DFT results

## Sr3CaHf4O12 (Pm)
r2SCAN+rVV10 results
bulk modulus: 171 GPa

## Sc6Os7Al16 (Fm-3m, cubic), (111) face
DFT (r2SCAN) results
remark: on the Sc side of (111), next to Sc
Ea(CH4* dissociation, r2SCAN): 0.61 eV
r²SCAN barrier height Eb for dissociative chemisorption of gaseous CH4: 0.423 eV
r2SCAN transition-state energy for CH4 dissociation: 0.42 eV

## TiAuAl2 (P4/mmm, tetragonal), (101) face
r2SCAN+rVV10 results
surface energy γ: 2.02 J/m²

## Ti5VC3 (C2/m, monoclinic)
DFT (r2SCAN) results
volume per atom: 12.9 Å^3/atom

## BiAs (R3m, rhombohedral)
r2SCAN+D4 results
elongation of the equilibrium crystal shape: 1

## Sr15Cu8GaIr8O48 (P1, triclinic)
r2SCAN+U results
bulk modulus: 115 GPa

## Mg2Zn3SeS4 (I-4m2, tetragonal), (001) face
r2SCAN+rVV10 results
surface energy γ: 0.79 J/m²

## Sm16MoZn7Sb32 (I-42m, tetragonal)
r2SCAN+rVV10 results
bulk modulus: 65 GPa

## Ba3Ru2O9 (R-3c), (10-14) surface
DFT (r2SCAN) results
surface energy γ: 0.54 J/m²

## γ-Ca2GeO4, (100) face
DFT (r2SCAN) results
ΔE_ads of undissociated H2 at the r²SCAN level: -0.14 eV

## Zr7O11N2 (P1, triclinic)
DFT (r2SCAN) results
E_form: -3.37 eV per atom

## ZnZrN2 (Pna21, orthorhombic), (110) face
DFT (r2SCAN) results
surface energy γ: 1.52 J/m²